{"compound": "fcc copper", "system": "diffusion of Cu-site Ge via Cu vacancies, path: the lowest for long-range travel", "method": "r2SCAN", "remark": "a rival form or path lies close; the same calculation in PBEsol missed its lab check", "ΔP_min, lowest principal value of the transition-state elastic dipole tensor less the orientational average of the ground-state one (P > 0 for expansion) [eV]": -0.2, "middle eigenvalue of ΔP = P_saddle − ⟨P_ground state⟩, with ⟨ ⟩ the average over orientations (positive for lattice expansion) [eV]": 0.4, "max. principal value of the migration dipole tensor, transition state minus orientational average of the ground state (> 0 for expansion) [eV]": 5.7}
{"compound": "rutile TiO2 with 2 Ti replaced by Sc and 2 by Ta in a supercell of 8 formula units", "system": "lowest arrangement found, stress-free, space group Imma, the ideal rutile cell's axes a ≤ b, single domain at 0 K and fixed strain", "method": "r²SCAN+rVV10 with PBEsol's Born charges and ε∞", "remark": "this method missed its lab check; a very soft mode makes the permittivity uncertain along one axis; functionals disagree on whether it's polar; undoped rutile TiO2 comes out much too soft", "lowest principal static dielectric constant": 33.4, "intermediate principal static relative permittivity": 69.2, "highest principal value of the static permittivity tensor": 1340}